Calculated properties

Calculations on AgAu3Sc2In2O8 (C2/m) with r2SCAN yield a magnetic moment of 0.00 μ_B/atom.